Within r2SCAN, Ti$_6$NiAg$_3$Al$_2$ (I4mm, No. 107) (remark: doubtful: the cells may be in different spin or electronic states, so their differences needn't come from the stated change) is found to have an excess enthalpy over a mechanical mixture of P4/mmm Ti$_3$Ni$_2$Al and P4/mmm Ti$_3$Ag$_2$Al of 54.47 meV per atom.